Computed values

At the r2SCAN+rVV10 level, the etch step (*O)2Si(CH3)2 + H2O(g) → (*O)2Si(CH3)(OH) + CH4(g) (H2O replacing CH3) on a-SiO2 with a surface Si-CH3 concentration of 4.1 × 10¹⁴ cm⁻² (central Si with r(Si–O) = 1.64, 1.65 Å and r(Si–C) = 1.84, 1.85 Å before reaction, scissile bond 1.85 Å, A_cell = 1.45 nm²) (remark: this method missed its lab check on barriers; may include the release of crowding strain; one patch of a glass that a learned potential made; one site of one small amorphous model) shows a reaction barrier measured from the adsorbed initial state of 2.18 eV, a transition state energy ETS referenced to the free reactants of 1.81 eV and a reverse barrier from the adsorbed products of 3.30 eV. According to transition-state theory on r2SCAN+rVV10, the reaction [C4H7O]* + Mo(CO)6 → [C4H7O]Mo(CO)5* + CO at a full inhibitor layer of butanal (bound by butanal → C4H7O* + ½ H2; 5.9 per nm²) on clean (110) facet of Mo (1.54 nm² periodic slab, gas held at 10 Pa) (remark: not checked against measurements; from a constrained structure, not a true saddle; with estimated vibrations) has an Arrhenius parameter Ea for the rate constant from the adsorbed state at 250 °C of 4.09 eV, a log10 of the pre-exponential factor for the reaction from the adsorbed state in s⁻¹ at 250 °C of 9.0, a log10 k_fwd (k_fwd in s⁻¹, adsorbed reactant) at 250 °C of -30.5 and a log10 of the reactive sticking probability at 250 °C of -43.1. According to scalar-relativistic r2SCAN, the Cr + Fe system (two neutral atoms in free space) (state: lowest found, energy reference: free atoms) (remark: not checked against measurements) has an interaction energy at a separation of 0.2 Å of 11441.0 eV, an interaction energy at a separation of 0.25 Å of 6944.9 eV, an interaction energy at a separation of 0.3 Å of 4443.9 eV, an interaction energy at a separation of 0.35 Å of 2998.5 eV, an interaction energy at a separation of 0.4 Å of 2119.4 eV and an interaction energy at a separation of 0.45 Å of 1535.5 eV. According to r2SCAN, a Si monovacancy near the SiO2/Si(001) interface (model 3) (0.6 Å from interface 2 into the Si, bonds to 2 O and 2 Si) (remark: one site in one model; a metastable level in HSE06; includes a wider rearrangement of the stack; not converged with the cell's size; the same calculation in HSE06 missed its lab check) has an Et − Ev (-1/-2), Si of 0.75 eV. According to HSE06 + Boltzmann transport with a constant mean free path, Ga7Rb (R-3m, No. 166) (r²SCAN geometry) (remark: the same calculation in r2SCAN missed its lab check; a component's sign depends on the scattering that is assumed; so anisotropic that a polycrystal's value can lie far from the mean) has a weak-field ordinary Hall coefficient at 295 K with the magnetic field along the a axis of -59.6 ×10⁻¹⁰ m³/C, a weak-field ordinary Hall constant at 295 K for a c-axis field (positive if hole-like) of -26.1 ×10⁻¹⁰ m³/C and an ordinary ⟨RH⟩ (295 K, B → 0, orientation average) of -48.4 ×10⁻¹⁰ m³/C. According to RPBE//rev-vdW-DF2, the reaction CH2NCCH* + O* → CHCNCH* + OH* on the Ru(10-11) surface has an Ea relative to separately adsorbed reactants of 1.99 eV. According to ωB97X-D3(BJ), gaseous Nb(HCOO)I4 has a permanent dipole moment of 0.43 D. According to HSE06, near-interface regular Al–O bond, a-Al2O3 on a-InGaZn4O7 (1.3 Å into the amorphous Al2O3 from interface 2, total charge 0, reaction: among the atoms of Al-O + HF, a step that breaks Ga-O, In-O, Zn-F, Zn-O, O-Al, O-H, Al-O and Al-O and forms In-O, Zn-O, O-Al, O-H, O-Al, Al-O, Al-F and Al-F) (remark: one path at one site in one model; not checked against measurements) has a reaction energy (negative = exothermic) of 0.40 eV. At the rev-vdW-DF2 on r2SCAN+rVV10 geometries level, Al adatom on free-standing 1H-MoS2 monolayer with a θ = 21.8° 5-7 tilt GB featuring S-S bonds (remark: the same calculation in r2SCAN+rVV10 missed its lab check) shows a binding energy at the global-minimum site with respect to the free atom, positive if bound of 3.80 eV and a ΔE_min (ref. adatom on pristine sheet) of -2.30 eV. According to r2SCAN, wurtzite AlN alloyed with Ca and Ti at 8.33% and 8.33% of the cation sites, respectively (film orientation (0001), +1% biaxial strain, single quasi-random Al40Ca4Ti4N48 supercell, mono-domain) (remark: not checked against measurements) has an elastic constant C11 of 324 GPa, an elastic constant C12 of 126 GPa, an elastic constant C13 of 113 GPa, an elastic constant C33 of 274 GPa and an elastic constant C44 of 108 GPa. At the LDA on r2SCAN+rVV10 geometries level, an unsupported (-111) nanosheet comprising 2 cationic layers of m-HfO2 (P21/c) (after adsorption of 4 H2O per 44 Å² on each of the two surfaces) (remark: not checked against measurements) shows a relative energy (references: bulk monoclinic P21/c and free H2O, 0 K) of -566.2 meV per cation. At the HSE06 on r2SCAN+rVV10 geometries level, 2H-MoS2 (P63/mmc) with Ta on 12.5% of the Mo sites (2.3×10²¹ cm⁻³) (bulk layered crystal, periodic array of neutral dopants, at the undoped r2SCAN+rVV10 lattice, no spin-orbit coupling) (remark: this method missed its lab check) shows a theoretical band-gap change ΔEg for jellium hole doping of the pure host to the same carrier concentration of -0.072 eV, an optical effective mass of the undoped host with the same number of holes in a jellium background of 0.862 mₑ and an unscreened Drude plasma frequency of the pure host with equivalent jellium-compensated hole doping of 1.92 eV. At the r2SCAN level, S incorporated on the Si sublattice (S_Si) in 4H-SiC (quasi-cubic Si site, spin moment 0 μB in charge state +2 and 1 μB in charge state +1) (remark: the same atoms are lower as another defect) shows a configuration coordinate displacement ΔQ for the +2/+1 transition of 1.96 amu^½ Å and a maximum atomic displacement between charge states +2 and +1 of 0.37 Å. At the RPBE + dilute-defect thermodynamics level, TiSi2 (Fddd, No. 70) (Ti-rich by 0.2 at.%, a < b < c) (remark: the same calculation in r2SCAN missed its lab check on diffusion in compounds) shows an Ea,eff(V_Si, ∥b, 300 °C), formation + migration of 1.99 eV, an Ea,eff(V_Ti, ∥b, 300 °C), formation + migration of 7.41 eV, an effective Arrhenius activation energy at 300 °C for interstitial diffusion of Si along [010], defect formation included of 3.40 eV and an effective Arrhenius activation energy at 300 °C for interstitial diffusion of Ti along [010], defect formation included of 3.22 eV. According to r2SCAN+rVV10, the reaction Si-O + HCl → Si-Cl + H-O of one molecule with one Si-O bond in organosilicate glass (SiCOH) with CH2 as a quarter of its bridges (modelled as Si32C16O48H32) (at one 1.62 Å bond picked as typical, with the attacked Si bonded to 3 O and 1 C, and the leaving O to 2 Si at an angle of 142° to the bond) (remark: this method missed its lab check on reaction energies; the glass is a bond-switching model; the attacked bond doesn't fully break) has a ΔrE relative to the infinitely separated molecule and glass, negative if exoergic of 1.46 eV. At the r2SCAN with a full core hole level, an O atom (of a hydroxyl; neighbours Zn at 2.05 Å (which has 4 O), In at 2.10 Å (5 O), Zn at 2.10 Å (4 O); H at 1.042 Å; 1.04 Å from the defect) at interstitial H (charge +1; as a hydroxyl; nearest metals Zn at 2.5 Å, In at 2.6 Å, Ga at 2.6 Å, Zn at 2.6 Å and Zn at 2.8 Å) in low-density amorphous InGaZnO4 (4.75 g/cm³) (convolved with a 1 eV broadening function, energies calibrated on the observed peak of ZnO) (remark: not checked against measurements; a learned potential made the glass; includes a lasting rearrangement of the glass) shows an oxygen K-edge photoabsorption cross section at peak 1 of 3 of 0.70 Mb, an O K-edge XANES peak height (absolute cross section, 2nd of 3 peaks) of 0.79 Mb and a σ_peak (O K-edge XAS, peak 3 of 3) of 1.63 Mb. According to transition-state theory on ωB97M-V//r2SCAN+rVV10, (dimethylamino)trimethylsilane adsorbed on Si(100)-(2×1), with one NH2 and one H on each dimer, and every NH2 on the same side of the row (1.18 nm² cell) (remark: not checked against measurements) has a log10 of the first-order rate constant for molecular desorption in s⁻¹ at 150 °C of 11.2 and a log10 of the first-order rate constant for molecular desorption in s⁻¹ at 250 °C of 12.3. At the transition-state theory on HSE06-D3(BJ)//r2SCAN+rVV10 level, the reaction O-H* + HfCl4 → O-HfCl3* + HCl at a full inhibitor layer of butylphosphonic acid (bound by BuPO3H2 + OH* → PC4H10O3* + H2O; 3.4 per nm²), less one molecule per cell, on Mo native oxide, modeled as a-MoO3 with 4.1 OH/nm² (1.46 nm² periodic slab, gas held at 10 Pa) (remark: not checked against measurements; from a constrained structure, not a true saddle; one patch of a glass that a learned potential made; the reference layer relaxed to a lower form; with estimated vibrations) shows an Arrhenius parameter Ea for the rate constant from the adsorbed state at 250 °C of 0.65 eV, a log10 k_fwd (k_fwd in s⁻¹, adsorbed reactant) at 250 °C of 6.8 and a log10 of the reactive sticking probability at 250 °C of -0.1. According to HSE06-D3(BJ)//r2SCAN+rVV10, the etch reaction AlF3(s) + 2 H2(g) → AlH2F(g) + 2 HF(g) of bulk solid phase of AlF3 (R-3c) (remark: only r2SCAN+rVV10 has a lab check's verdict) has an overall ΔE per removed atom of 6.25 eV. According to r2SCAN+rVV10 on r2SCAN geometries, an extra Be atom in amorphous Si3N4 (charge 0, mean over cells) (remark: not checked against measurements; a learned potential made the glass; the guest binds to a flaw of the glass in some cells; a lower path may be missing) has a barrier to diffuse 10 Å from its lowest-energy site of 3.19 eV. According to RPBE, substitutional In (In_Ag) in Ag (remark: the same calculation in PBEsol missed its lab check) has a one third of the trace of the isotropic elastic dipole tensor, Tr(P)/3 (positive if the defect expands the lattice) of 2.0 eV. At the r2SCAN+rVV10 level, Zn-doped polar orthorhombic ZrO2 (Pca2₁) with Zn on 9.38% of cation sites and charge-compensating vacancies on 4.69% of O sites (0 GPa, Zr29Zn3O61 quasirandom supercell, single configuration) shows an average Bader charge of Zn of 1.37 e, an average Bader charge of Zr of 2.68 e and an average Bader charge of O of -1.34 e. According to ωB97M-V//r2SCAN+rVV10, the reaction [C4H12NSi]* + Ru(tmm)(CO)3 → [C4H12NSi]Ru(tmm)(CO)2* + CO (Ru(tmm)(CO)3 = tricarbonyl(trimethylenemethane)ruthenium) at a full inhibitor layer of bis(dimethylamino)dimethylsilane (bound by SiMe2(NMe2)2 + H* → SiC4H12N* + C2H7N; 3.1 per nm²), less one molecule per cell, on amorphous Ta2O5 surface with an OH density of 4.7 nm⁻² (simulation cell cross-section 1.27 nm²) (remark: not checked against measurements; one patch of a glass that a learned potential made; the slab has a lower form) has an energy change of reaction from isolated reactants to adsorbed products of 0.45 eV and a reaction energy from the separated reactants to the separated products of 0.46 eV. According to r2SCAN-D4//PBE0-D3(BJ), the gas-phase reaction Ir(Me-amd)(CO)2 → Ir(Me-amd)(CO) + CO (Me-amd: N,N'-dimethylacetamidinate) (remark: not checked against measurements) has a molar reaction enthalpy at 298 K of 302.3 kJ/mol. According to rev-vdW-DF2, the reaction Cu(hfac)2* → Cu(CF3C(O)CC(CF3)O)(hfac)* + H* on Al-terminated θ-CuAl2(001) precovered with 0.5 hfac per nm² (1.83 nm² cell, hfac: hexafluoroacetylacetonate) (remark: this method missed its lab check on clean surfaces' barriers; the surface itself rearranges) has a transition-state energy relative to the gas-phase reactant of -3.34 eV and an ETS(covered) − ETS(clean), both relative to the gas phase of 0.58 eV. According to r2SCAN+rVV10, the band of the antisymmetric C-H stretch of CH3 bonded to O (mixed with the symmetric C-H stretch of CH3 bonded to C; 2 modes per cell) at the reacting site after the step N-H* + Hf(MeCp)2Me(OMe) → N-Hf(MeCp)2(OMe)* + CH4 on β-Si3N4(0001) with 6.0 NH2 and 6.0 NH per nm² (1.5 nm² cell) (remark: not checked against measurements; the product may have lower forms) has an out-of-plane IR intensity per cell of 35 km/mol. According to r2SCAN+rVV10//rev-vdW-DF2, C2 dissociation (C2* → 2 C*) over Cu(111) (remark: not checked against measurements) has a reaction energy relative to isolated adsorbed species, without coadsorbate interactions of 3.19 eV. At the DD-PBE0 on r2SCAN geometries level, an extra potassium atom in porous organosilicate glass (SiCOH) with a 2:3 methyl-to-Si ratio (averaged over cells with only the lowest-energy site of each counted) (remark: not checked against measurements; the glass is a bond-switching model; charge or spin leaves the guest in some cells) shows a (+/0) level relative to the valence band maximum of 8.36 eV. At the scalar-relativistic r2SCAN level, the Lu + Au system (two neutral atoms in free space) (lowest-energy spin-unrestricted solution found) shows an expectation value of S² at a separation of 0.45 Å of 2.01, an expectation value of S² at a separation of 0.5 Å of 0.00, an expectation value of S² at a separation of 0.6 Å of 1.01, an expectation value of S² at a separation of 0.7 Å of 2.01, an expectation value of S² at a separation of 0.8 Å of 2.06 and an expectation value of S² at a separation of 0.9 Å of 2.02. According to binary-encounter-Bethe (BEB) theory on Hartree-Fock orbitals with an ωB97M-V threshold, gaseous Mn(MeCp)(CO)2 (name: dicarbonyl(methylcyclopentadienyl)manganese) (remark: not checked against measurements; Hartree-Fock's electronic state may differ from DFT's; a ground state's spin is unsure) has a σ_ion (total, electron impact, 8 eV) of 0.186 Å², a σ_ion (total, electron impact, 10 eV) of 0.635 Å², a σ_ion (total, electron impact, 12 eV) of 1.48 Å², a σ_ion (total, electron impact, 15 eV) of 2.70 Å², a σ_ion (total, electron impact, 20 eV) of 6.15 Å² and a σ_ion (total, electron impact, 30 eV) of 12.4 Å². At the r2SCAN+rVV10 level, a surface W atom (bonded to 10 W, and to 2 C of the adsorbate; 0.2 Å above the adsorbate-free surface's top heavy atom) beside reacted tricarbonyl(2,3-dimethylbutadiene)ruthenium (split into C8H10O2Ru (on W) and CO (on W)) on uncovered (110) face of tungsten (surface coverage 0.88 nm⁻²) (remark: other products may be lower) shows a shortest W-W bond distance of 2.75 Å, a longest W–W bond length of 3.23 Å, a min. W-C bond length (C in adsorbate) of 2.01 Å and a longest W–C bond length to the adsorbate of 2.21 Å. According to HSE06, W_Te point defect in suspended monolayer 2H-WTe2 (remark: such values missed their lab check) has a (+/0) level relative to the valence band maximum of 0.46 eV, a (+/0) level's depth below the conduction band minimum of 1.06 eV, an ε(+1/0) − E_vac of -4.54 eV, a (0/-) level relative to the valence band maximum of 1.02 eV, a (0/-) level's depth below the conduction band minimum of 0.51 eV and an ε(0/-1) − E_vac of -3.98 eV.